Within TASK, Zn2HfSnO6 (P21/c) is found to have a mean electron effective mass of 0.33 electron masses.
Within PBEsol, Ag2ScAlO4 (P-3m1) (1/1 superlattice) is found to have a mean electron effective mass of 0.49 electron masses.
K2ThSnSe4 (P2/m) was studied in WC, where its mean electron effective mass equals 0.86 electron masses.
ZnSnF6 (Fm-3m) was studied in r2SCAN, where its mean electron effective mass equals 0.46 electron masses.
ordered LiTa0.75Nb0.25O3 (Im-3m) was studied in PBEsol (remark: doubtful), where its mean electron effective mass equals 0.40 electron masses.
Li2Ga2SeS3 (C2) was studied in rev-vdW-DF2, where its mean electron effective mass equals 0.30 electron masses.
Sr3OS2 (P-3m1) was studied in mBEEF, where its mean electron effective mass equals 0.48 electron masses.
Within HISS, ordered Cd0.5Hg0.25Zn0.25Te (P3m1) is found to have a mean electron effective mass of 0.09 electron masses.
Al3P2As (I-4m2) was studied in r2SCAN (remark: doubtful), where its mean electron effective mass equals 0.33 electron masses.
Al2In2P3Sb (Pmm2) was studied in r2SCAN (remark: doubtful), where its mean electron effective mass equals 0.22 electron masses.
Within AM05, Ga2AlSb2As (Imm2) is found to have a mean electron effective mass of 0.04 electron masses.
ordered Sr0.5Ca0.5Mg2PAs (Cm) was studied in r2SCAN (remark: doubtful), where its mean electron effective mass equals 0.40 electron masses.
Within rVV10, PbMn2I6 (C2/m) is found to have a mean electron effective mass of 1.60 electron masses.
ordered In0.2Al0.8P (Imm2) was studied in r2SCAN (remark: doubtful), where its mean electron effective mass equals 0.34 electron masses.
Within r2SCAN, ordered Ga0.4Al0.6P0.6As0.4 (Imm2) (remark: doubtful) is found to have a mean electron effective mass of 0.37 electron masses.
ordered Ge0.5Si0.5S2 (I-4) was studied in r2SCAN, where its mean electron effective mass equals 0.96 electron masses.